EuCu2Si2 (I4/mmm): calculated and measured properties

Lattice constant a. Calculations give 4.024 Å with PBEsol. Measurements give 4.055 Å (ThCr2Si2 type, powder, 300 K, X-ray diffraction).

Lattice constant c. Calculations give 9.828 Å with PBEsol. Experiment gives 9.918 Å (ThCr2Si2 type, powder, 300 K, X-ray diffraction).